First-principles data

Task: estimate the DFT-r2SCAN result for the (1 0 0) facet of CaCrOTe2 (C2/m) (Ca termination above OTe).
Answer: isotropic surface stress f (tensile positive) 0.6 N/m

Q: What does DFT-r2SCAN give for the (1 0 0) facet of CoPdTi2 (P4/mmm) (a half layer of Ti termination above CoPd)?
A: The isotropic surface stress f (tensile positive) is 1.3 N/m.

Q: What does DFT-r2SCAN give for the (211) surface of Nb6MnRh (Pm-3) (ending in 2 Nb over Nb2MnRh)?
A: The isotropic surface stress f (tensile positive) is 2.2 N/m.

Q: What does r²SCAN+rVV10 give for the (0 0 1) facet of La2Sb (I4/mmm) (La termination above Sb)?
A: The isotropic surface stress f (tensile positive) is 0.4 N/m.